Computed values

With LDA (VWN), we obtain for Ta3W2 (space group No. 139) a density of states within about 0.2 eV of the Fermi level of 0.870 states/eV per atom.